First-principles data

Crystal; Symmetry; System; Method; Remark; Result
ordered Sr0.25Ca0.75HfSb2; No. 166; -; DFT-PBEsol; -; N(E) within ~0.4 eV of E_F 0.258 states/eV per atom
PdGe2; No. 64; keeping the CoGe2 lattice; DFT-PBEsol; -; N(E) within ~0.4 eV of E_F 0.302 states/eV per atom
SiPtGe; No. 62; keeping the SiCoGe lattice; r2SCAN-L; -; N(E) within ~0.4 eV of E_F 0.211 states/eV per atom
NbW2MoS8; P3m1; -1.2% uniaxial strain along [1-100]; hybrid DFT (HSE06); -; N(E) within ~0.4 eV of E_F 0.168 states/eV per atom
Y5S6; No. 12; shear strain of +1.12% between the [010] and [001] directions; DFT (r2SCAN); -; "N(E) within ~0.4 eV of E_F 0.352 states/eV per atom; E_strain 0.433 meV/atom; shear component of the stress tensor 0.546 GPa"
ordered Hf0.5Ti0.5Ir2Zn; No. 123; 100% unlike-species pairs, P4/mmm ordering; DFT-PBEsol; -; N(E) within ~0.4 eV of E_F 0.230 states/eV per atom
Eu4La4Sb3As; Amm2; -; DFT-PBEsol; -; "N(E) within ~0.4 eV of E_F 2.652 states/eV per atom; DOS spin polarization near E_F 73.64 %; highest spin magnetic moment among all atomic sites 6.920 Bohr magnetons"
ordered NbMo0.5W0.5Se4; No. 6; -; rSCAN; -; N(E) within ~0.4 eV of E_F 0.379 states/eV per atom
C12H8Br2AgN4; No. 2; -; HSE06+D3(BJ); doubtful: a missing or small moment may come from starting with too little spin, or none; N(E) within ~0.4 eV of E_F 0.104 states/eV per atom
ZrTi3B2; Cm; -; hybrid DFT (HSE06); -; N(E) within ~0.4 eV of E_F 0.517 states/eV per atom
VFe5S8; Pm; -; DFT-PBEsol; -; N(E) within ~0.4 eV of E_F 0.728 states/eV per atom
Zr2Si; No. 62; -; WC; -; N(E) within ~0.4 eV of E_F 0.998 states/eV per atom